At the r2SCAN+U level, Mo3MnZnO8 (P6_3mc) shows a largest atomic moment of 3.99 μB, a magnetisation of 0.00 T and a lead of parallel spins over the best other order of -5 meV per magnetic atom.